[r²SCAN+rVV10] 3R-AgInO2: total magnetic moment per atom = 0.00 Bohr magnetons per atom